Simulation summary

| Compound | System | Method | Remark | Result |
|---|---|---|---|---|
| the reaction MoF5* → MoF4* + F* on Mo(110) precovered with 10.7 O per nm² | 1.12 nm² cell | RPBE//rev-vdW-DF2 | the layer has a lower arrangement that the search missed; the barrier may be too high, as the path starts above the reactants' lowest state; the layer rearranges into a higher form than its reference, and a lower one may exist | transition-state level on the energy profile, with the gas-phase reactant as zero 0.94 eV; transition-state energy relative to that on the clean surface, both referenced to the gas phase 3.43 eV |
| dissociation of adsorbed RhF<sub>6</sub> into adsorbed RhF<sub>5</sub> and F on H-precovered Rh(111) (9.9 H atoms per nm²) | slab cell with a surface area of 1.01 nm² | optB88-vdW//rev-vdW-DF2 | the same calculation in rev-vdW-DF2 missed its lab check on clean surfaces' barriers; any barrier to entering the layer is left out | transition-state level on the energy profile, with the gas-phase reactant as zero -3.51 eV |